Calculated properties

TaFeMn$_2$O$_6$ (No. 146), neutral Fe vacancy defect, 40-atom cell by DFT (r2SCAN) -> total magnetization of the cell 16 Bohr magnetons, maximum spin magnetic moment on a single atom 4.295 Bohr magnetons